We ran RPBE on rescaled r²SCAN geometries on an iodine interstitial defect in trigonal Ni<sub>2</sub>Al<sub>3</sub> (P-3m1, #164) (another low site, I takes a site of Al and pushes that atom out, I next to 5 Ni and 6 Al, host Al displaced off the lattice sites, 0.28 Å from the nearest ideal Al site) (remark: not checked against measurements; the lowest interstitial has a host atom off its site, which may take a high barrier to reach) and found that its ΔE without ZPE vs. the lowest-energy r2SCAN site (I next to 6 Ni and 6 Al, host Al off-lattice) is 0.08 eV.